First-principles data

Within LAK, orthorhombic TiWSiGe3 (Amm2) is found to have a mean atomic volume of 15.2 Å³ per atom.
Within DFT (PBEsol), Hg4SiGe3Te4 (P3m1) (-2.25% biaxial strain in the (0001) plane) (remark: without LO-TO splitting) is found to have an ω_max(Γ) of 238 1/cm.